GGA-PBEsol run on Rh5Ni4 in I4/mmm finished: density of states within about 0.2 eV of the Fermi level = 1.755 states/eV per atom, spin polarisation near the Fermi level = 0.09 %, shear modulus (Hill average) = 118.3 GPa, Young's modulus (Hill average) = 306.8 GPa, elastic constant C11 = 432.2 GPa, elastic constant C12 = 136.7 GPa
r²SCAN run on HgCdGeSiP₄ in No. 82 finished: volume = 22 Å³ per atom
HISS+SOC run on GaIn₂Al₅Sb₄As₄ in No. 1 finished: electron effective mass = 0.30 electron masses
HSE run on AlTi₈ (0 0 1) in No. 139, d_slab = 5.9 Å finished: density of states within about 0.2 eV of the Fermi level = 0.746 states/eV per atom